Calculated properties

[r2SCAN+rVV10] TiN(100) (clean surface), (cyclopentadienyl)indium adsorbed on a full inhibitor layer of aniline (bound by aniline → C6H6N* + ½ H2; 4.5 per nm²), slab cell with a surface area of 1.78 nm² (remark: its electronic state is in doubt): shortest H···H distance between the molecule and an inhibitor = 2.34 Å, z(In, precursor) − z(top heavy atom, undisturbed layer) = 5.1 Å, net Bader charge of the adsorbed molecule = 0.01 e
[r2SCAN+rVV10] clean tungsten (110) surface, Mo(C6H6)2 adsorbed on a full inhibitor layer of butanethiol (bound by BuSH → C4H9S* + ½ H2; 6.1 per nm²), slab cell with a surface area of 1.48 nm²: shortest H···H distance between the molecule and an inhibitor = 2.27 Å, z(Mo, precursor) − z(top heavy atom, undisturbed layer) = 3.6 Å, net Bader charge of the adsorbed molecule = 0.01 e
[r2SCAN+rVV10] clean copper (111) surface, (2,4-dimethylpentadienyl)(ethylcyclopentadienyl)ruthenium adsorbed on a full inhibitor layer of butanethiol (bound by BuSH → C4H9S* + ½ H2; 6.1 per nm²), less one molecule per cell,, slab cell with a surface area of 1.48 nm²: shortest H···H distance between the molecule and an inhibitor = 2.28 Å, z(Ru, precursor) − z(top heavy atom, undisturbed layer) = 2.4 Å, net Bader charge of the adsorbed molecule = 0.01 e
[r2SCAN+rVV10] non-crystalline HfO₂ with 6.7 surface OH groups per square nanometer, (cyclopentadienyl)tris(dimethylamido)hafnium adsorbed on a full inhibitor layer of octylphosphonic acid (bound by OctPO3H2 + OH* → PC8H17O3* + H* + H2O; 5.0 per nm²), slab cell with a surface area of 1.19 nm² (remark: one patch of a glass that a learned potential made; the reference layer relaxed to a lower form): shortest H···H distance between the molecule and an inhibitor = 2.27 Å, z(Hf, precursor) − z(top heavy atom, undisturbed layer) = 2.4 Å, net Bader charge of the adsorbed molecule = 0.02 e
[r2SCAN+rVV10] bare Ru(0001), bis(ethylcyclopentadienyl)ruthenium adsorbed on a full inhibitor layer of p-toluidine (bound by toluidine → C7H8N* + ½ H2; 1.9 per nm²), 1.57 nm² cell: shortest H···H distance between the molecule and an inhibitor = 2.15 Å, z(Ru, precursor) − z(top heavy atom, undisturbed layer) = 3.2 Å, net Bader charge of the adsorbed molecule = -0.01 e